Q: What does r2SCAN+rVV10 give for half-Heusler NbRhSn(2 1 0) surface?
A: The surface energy is 2.4 J/m².

Q: What does vdW-DF-cx give for AsTeSe2 (P1)?
A: The density is 5.28 g/cm³ and the energy above competing phases is 110 meV/atom.

Q: What does r2SCAN give for orthorhombic NiSmZn2 (Cmcm)?
A: The shear modulus is 33 GPa and the Young's modulus is 88 GPa.

Q: What does HSE06 give for LiMg4Sc(PO4)4 (P-1)?
A: The calculated band gap is 6.5 eV.

Q: What does r2SCAN give for monoclinic Fe7Ni3 (C2/m)?
A: The shear modulus is 69 GPa and the Young's modulus is 183 GPa.

Q: What does r2SCAN give for orthorhombic AlZn3Zr2(1 1 1) surface (Pmm2) (remark: on the ZnAl side of (111), next to Zn and Zr)?
A: The energy of NH3's fragments side by side in r2SCAN is -1.95 eV.

Task: estimate the r2SCAN+rVV10 result for cubic NiSSb (P213).
Answer: net moment 0.0 μB per atom

Task: estimate the r2SCAN+rVV10 result for the (211) surface of Hf2Ge (I4/mcm).
Answer: surface energy 2.3 J/m²

Task: estimate the r2SCAN result for Na2AsS3 (C2/m).
Answer: energy of formation -0.9 eV per atom

Task: estimate the r2SCAN+rVV10 result for tetragonal Ca8Y (I4/mmm).
Answer: volume 41 Å³ per atom

Q: What does r2SCAN give for orthorhombic BaIrO2(1 1 0) surface (Cmcm)?
A: The adsorption energy of H by r2SCAN is -0.018 eV, the adsorption energy of CO by r2SCAN is -1.38 eV and the adsorption energy of H less that of CO by r2SCAN is 1.36 eV.

Q: What does r2SCAN give for Sc5Se4 (I4/m)?
A: The energy of formation is -1.5 eV per atom.

Q: What does r2SCAN+rVV10 give for orthorhombic Cu2In2S5Zn (C2221)?
A: The binding energy of a hydrogen-like donor is 15.0 meV, the orbital radius of a hydrogen-like donor is 45.3 Å and the static permittivity that screens a point charge is 10.6.

Task: estimate the HSE06 result for Ba3SiO5 (I4/mcm).
Answer: calculated band gap 5.0 eV

Task: estimate the r2SCAN+rVV10, against HSE06's band edges result for Hg-site Cu in monoclinic Cd2HgSe3 (Cc).
Answer: defect's acceptor level, above the valence-band top 0.68 eV, defect's deepest level, from the nearer band edge 0.26 eV, peak of the defect's emission 0.11 eV and defect's classical barrier to capture 0.02 eV

Task: estimate the r2SCAN result for tetragonal GaTiZn2 (P4/mmm).
Answer: energy of formation -0.4 eV per atom